Simulation summary

Task: estimate the r2SCAN result for Cl substituting for Ni at the coincidence interface of NiAl(110) with O-terminated α-quartz SiO2(0001) (one solute atom per 1.74 nm², matched at 15:8 surface cells, rotated by 30°, SiO2 strained by 2.9% and 0.8%) (remark: not checked against measurements; an idealized interface, with no sites tried inside the SiO2; the partner has distorted; a lower, rearranged form isn't counted; the conductor would break within itself first; the fracture surfaces are metastable; the bare oxygen-rich face may have a lower form).
Answer: free-surface segregation energy from a substitutional site in bulk NiAl (negative if bound), solute on the NiAl fracture surface -5.81 eV

Q: What does r2SCAN give for Ni substituting for Al at the coincidence interface of NiAl(110) with Ta-terminated WC-type TaN(0001) (one antisite atom per 1.51 nm², 13:20 coincidence of surface cells, 16.1° rotation, TaN strained by 1.5% and -0.6%) (remark: not checked against measurements; an idealized interface, with no sites tried inside the TaN; the host has moments that may be an artifact; the conductor would break within itself first)?
A: The fracture-surface segregation energy of an antisite atom in NiAl, from a bulk substitutional site to the NiAl fracture surface, negative if bound is 0.03 eV.